Simulation summary

HSE06 on r2SCAN geometries predicts that an In atom (bonded to 5 O; to 6 O without the defect; 2.17 Å from the defect) at an O vacancy (charge 0; the missing O was bonded to 2 In, 1 Ga and 1 Zn; nearest metals Zn at 1.5 Å, Ga at 1.7 Å, In at 2.2 Å, In at 2.7 Å and In at 3.2 Å) in amorphous In-Ga-Zn-O (In:Ga:Zn = 3:2:1) (remark: such values missed their lab check, which had only other elements; a learned potential made the glass) has a ¹¹⁵In quadrupolar coupling constant C_Q of 227 MHz.
r2SCAN+rVV10 predicts that a surface Si atom (bonded to 3 N, and to O of the adsorbate; 0.3 Å above the adsorbate-free surface's top heavy atom; one of 2 alike) beside reacted acetic acid (split into C2H3O2 (on Si) and H (on N)) on bare β-Si3N4(10-10) (coverage 0.76 per nm²) (remark: other products may be lower) has a min. Si-N bond distance of 1.67 Å, a Si-N bond length (max) of 1.70 Å and a Si(surface)-O(adsorbate) bond distance of 1.77 Å.
r²SCAN predicts that La_W in ditungsten carbide (W2C) [P-31m, trigonal] (remark: not checked against measurements) has a dissolution energy of La with elemental bulk La and W as reference states of 3.19 eV.
r2SCAN-D4//ωB97X-D3(BJ) gives the gas-phase reaction MoH2Cp2 + Si(NH2)(OSiH3)3 → MoH(NH2)Cp2 + SiH(OSiH3)3 (second reactant: a molecular model of an amino group on oxide; surface modeled: silicon oxynitride) (remark: not checked against measurements; part of the path wasn't followed, so the barrier may be higher) a 298 K activation enthalpy for the singlet channel measured from the separated-reactant asymptote of 169.9 kJ mol⁻¹.
HSE06 gives N_O–Li_i in monoclinic hafnium oxide (-1 charge state, spin-1/2, at the O site with 4 Hf neighbors at an average distance of 2.20 Å, near-C1 symmetry) (remark: this charge is never the stable one) a N↑ − N↓ summed over all Hf atoms of 0.54 electrons, a N↑ − N↓ summed over all Li atoms of 0.16 electrons, a N↑ − N↓ summed over all N atoms of 0.00 electrons and a N↑ − N↓ summed over all O atoms of 0.30 electrons.
rev-vdW-DF2 predicts that the band of the O-H stretch of hydrogen-bonded OH bonded to two Al (2 modes per cell) at the reacting site after the step O-SiMe3* + TiCl4 → O-TiCl3* + SiMe3Cl (earlier: SiMe3(NMe2) binds at O-H and loses NMe2 as HNMe2) on hydroxylated α-Al2O3(0001), with 15.3 bridging OH per nm² (1.4 nm² cell) (remark: the product may have lower forms) has an average interatomic distance in the bonds that stretch of 0.975 Å.
LAK with a full core hole on r2SCAN geometries gives an O atom (neighbours Ga at 1.93 Å (which has 4 O), In at 2.22 Å (6 O), Zn at 2.22 Å (4 O), In at 2.34 Å (6 O); 3.91 Å from the defect) at an O vacancy (charge +2; the missing O was bonded to 1 In and 2 Ga; nearest metals In at 1.9 Å, Ga at 2.5 Å, Ga at 2.6 Å, Ga at 3.0 Å and Ga at 3.3 Å) in amorphous In-Ga-Zn-O (In:Ga:Zn = 2:3:1) (remark: such values missed their lab check; a learned potential made the glass) a defect-induced shift of the same atom's O K-edge onset of 0.95 eV and an O K-edge XAS centroid shift vs. the same atom in the defect-free structure of -0.39 eV.
ωB97M-V/C-PCM//B3LYP-D4 gives the aqueous cleavage of the In-N bond of InCl2(H2O)-NHIn(OH)2(H2O) (a cluster model of InN) by H3PO4 (3 further explicit waters, etchant at 1 mol/L, a path on which the metal first binds the new group) (remark: this method missed its lab check; includes the metal's uptake of water; the metal may hold too few waters; forms with a further bridge, which can be much lower, were left out) a relative Gibbs energy of the pre-reactive complex (25 °C, separated reactants as zero) of -64.3 kJ mol⁻¹, a ΔG‡(TS1) vs. separated reactants (In–O formation, 25 °C) of -61.3 kJ mol⁻¹, a free-energy difference at 25 °C (first intermediate, with the bond intact and a non-water entering group attached to the metal, minus separated reactants) of -98.0 kJ mol⁻¹, a Gibbs free energy of TS2 (In–O bond formation) relative to the separated reactants at 25 °C of -91.4 kJ mol⁻¹, a relative free energy of the bond-intact second intermediate bearing a new non-aqua ligand on the metal (25 °C, sum of isolated reactants set to zero) of -88.3 kJ mol⁻¹ and a Gibbs energy of the third transition state relative to the separated reactants (In-N breaks, In-O breaks and H transfer, 25 °C) of -30.8 kJ/mol.
ωB97X-D3(BJ) gives the gas-phase TS for protolytic formation of Rh(NH2)3F3 from Rh(NH2)2F4 and NH3 with release of HF (doublet-state reaction) (remark: spin-contaminated) a r_H–F (forming bond) of 1.17 Å and a forming-bond H-F Mayer BO of 0.46.
HISS predicts that near-interfacial V_O in an amorphous La2O3/SiO2 bilayer, both layers amorphous (1.2 Å into the amorphous SiO2 from interface 1, total charge 0, reaction: Si-Si + HF → Si-F + H-Si) (remark: one path at one site in one model; may include a change elsewhere in the stack; not checked against measurements) has an E_a,fwd of 1.71 eV.
RPBE ΔSCF on r2SCAN+rVV10 geometries gives an N atom (bonded to 2 C and Si, and to Cu of the surface) of intact adsorbed SiMe3(NMe2) on pristine copper (100) substrate (coverage 0.99 × 10¹⁴ cm⁻²) (remark: its lab check passed, but had no case like this; the hole is probably overscreened in this small cell) a N 1s core-level binding energy (CLBE, Fermi-level reference, aligned to one measured peak) of 399.28 eV.
HSE06 + transition-state theory with a kT/h prefactor gives an ordinary near-interface N atom in the Si4O5N2/Si(001) system (0.6 Å into the Si from interface 1, total charge +1, reaction: H in a bond of the channel → H on the interface's N) (remark: one path at one site in one model; the products have a lower arrangement; not checked against measurements) a log10 of the ZPE-corrected reverse rate constant in s⁻¹ at 125 °C of -0.3 and a log10 of the ZPE-corrected reverse rate constant in s⁻¹ at 400 °C of 5.3.
r²SCAN gives wurtzite-type ZnO with lithium substituted on 16.7% and aluminum on 16.7% of the cation sites (cell relaxed to zero stress, single Zn32Li8Al8O48 SQS, lowest-energy polarization inversion path found with no imposed uniformity, 48 f.u.) (remark: not checked against measurements) a ferroelectric switching barrier of 42.9 meV per formula unit.
LAK on r2SCAN geometries gives an O atom (neighbours Zn at 1.86 Å (which has 2 O), Ga at 1.87 Å (5 O), Zn at 1.97 Å (4 O); 1.79 Å from the defect) at an O vacancy with one H 3.9 Å away (charge 0; as H on metal; the missing O was bonded to 2 Ga and 1 Zn; the metals nearest to the vacant site are Zn at 1.4 Å, Ga at 1.9 Å, Ga at 2.3 Å, Zn at 3.1 Å and Zn at 3.7 Å) in amorphous In-Ga-Zn oxide (In:Ga:Zn = 1:3:2) (remark: a learned potential made the glass; this form is never the stable one in HSE06) a s-orbital spin population in the atom's PAW sphere of 0.004 electrons and a p-orbital spin population in the atom's PAW sphere of 0.073 electrons.
r2SCAN on HSE06 geometries gives F_O–Y_Hf in HZO (HfZrO4) [Pc, monoclinic] (polar orthorhombic phase, Hf and Zr in alternate (001) planes, charge -1, spin 1/2, on the O site with 1 Hf and 2 Zr at a mean 2.11 Å, about C1 symmetry, nucleus: Zr with 7 O at 2.07 to 2.21 Å, 3.31 Å from the atom with the most spin) (remark: hardly checked against measurements for such a metal; this charge is never the stable one; the orbital term is left out, and may be large; the isotropic part lacks core polarization; in a test radical the isotropic part was over 25% off the all-electron value) a b(⁹¹Zr) (axial hf coupling, A∥ = a + 2b) of -3.59 MHz.
r²SCAN predicts that 3C-SiC (F-43m) with Cd on 3.12% of the Si sites (1.5×10²¹ cm⁻³) (periodic array of neutral dopants, at the undoped r2SCAN lattice, no spin-orbit coupling) (remark: not checked against measurements; the valence band edge is ill-defined) has an energy of the lowest majority-spin VBM-derived level relative to the undoped VBM of -0.377 eV, a spectral weight of the lowest level of the split valence band edge (majority spin) of 43 %, a ΔE on doping, 2nd-lowest split VBM level (majority spin) of 0.260 eV and a 2nd-lowest E_v sublevel spectral weight (majority spin) of 51 %.
RPBE-D3(0) on r2SCAN+rVV10 geometries predicts that single O atom on free-standing graphene, V6 pore, 6 rim C–F terminations (one F per rim atom) (remark: r2SCAN+rVV10 missed the one such barrier measured; partly strain, at r2SCAN+rVV10's lattice constant) has a saddle-point energy for passage through the sheet relative to the isolated atom of -1.83 eV, a relative energy at the transition state for passing through the sheet (reference ½ O2) of 1.05 eV and a penetration TS energy referenced to an adatom on the defect-free sheet of -0.02 eV.
transition-state theory on r2SCAN+rVV10 gives one H2 molecule in amorphous Y2Si2O7 (remark: not checked against measurements; a learned potential made the glass; uncertain by an order of magnitude or more; a real film may be far more permeable; in some cells a lower path may be missing) a 5-cell median of log₁₀ permeability at 25 °C in the dilute limit, with permeability in mol·m/(m²·s·Pa) of -39.5, a 5-cell median of log₁₀ permeability at 200 °C in the dilute limit, with permeability in mol·m/(m²·s·Pa) of -29.9, a 5-cell median of log₁₀ permeability at 400 °C in the dilute limit, with permeability in mol·m/(m²·s·Pa) of -25.0 and a 5-cell median of log₁₀ permeability at 900 °C in the dilute limit, with permeability in mol·m/(m²·s·Pa) of -19.9.
r²SCAN predicts that F on O's site in amorphous Ga-Zn oxide (Ga:Zn = 1:2) (remark: a learned potential made the glass; not checked against measurements) has a site-to-site standard deviation of the oxygen vacancy filling energy (from ½F2, charge 0 → +1, E_F at the conduction band minimum) of 0.38 eV and a site-to-site standard deviation of the oxygen vacancy filling energy (from ½F2, charge +2 → +1, E_F at the conduction band minimum) of 0.41 eV.
r2SCAN molecular dynamics gives one impact of a neutral 75 eV Ar atom on pristine molybdenum (110) surface (at normal incidence, aiming point 0.1 Å from the center of the largest gap between surface atoms, line of incidence 1.56 and 1.72 Å from two surface Mo atoms, substrate at 0 K, depths relative to the highest substrate atom, positive into the substrate) (remark: one trajectory, not a mean) a change in potential energy ΔU at t = 0.7 fs of -0.03 eV, a change in potential energy ΔU at t = 4.1 fs of 0.04 eV, a change in potential energy ΔU at t = 7.5 fs of 0.40 eV, a change in potential energy ΔU at t = 10.9 fs of 1.59 eV, a change in potential energy ΔU at t = 14.4 fs of 5.51 eV and a change in potential energy ΔU at t = 18.1 fs of 16.07 eV.
PBEsol on HSE06 geometries gives Re on C's site in C [Fd-3m] (charge +1, spin 1, about Td symmetry, nucleus: C with 4 C at 1.52 to 1.54 Å, 5.06 Å from the atom with the most spin, mean of 12 alike) an isotropic ¹³C hyperfine coupling constant of 1.04 MHz, a dipolar part of the ¹³C hyperfine interaction, (A∥ − A_iso)/2 of 0.20 MHz and an integrated spin magnetization in the atom's Voronoi volume of 0.002 electrons.
r²SCAN predicts that diffusion of the pair of substitutional Zn and a vacancy on Si sites along the (011) twin boundary in C54 TiSi2 (axis convention a < b < c (shortest to longest)) (remark: not checked against measurements) has an E_segr vs the same defect in bulk TiSi2 (<0 = bound) of -0.47 eV.
RPBE on r2SCAN geometries predicts that Be impurity in Al1 Sc1 [Pm-3m, cubic] (chemical potentials bounded by the elemental phases or spontaneous vacancy formation, competing compounds not considered) (remark: the same calculation in r2SCAN missed its lab check; this route is in doubt) has an equilibrium E_a for Al-vacancy-assisted diffusion from the ground-state site, Sc-rich of 2.84 eV and an equilibrium activation energy Q for diffusion via Al vacancies in the Al-rich limit, measured from its lowest-energy site of 3.77 eV.
TASK predicts that an O vacancy with added H near the interface of SiO2 on Si0.75Ge0.25(001) strained to Si (0.4 Å into the amorphous SiO2 from interface 1) (remark: one site in one model; one charge is only metastable; its rebonding leaves an atom further out short of a bond; its depth differs with its charge; the same calculation in HSE06 missed its lab check) has a Fermi level position above the Si0.75Ge0.25 VBM where the stable charge state changes between 0 and -1 of 1.09 eV.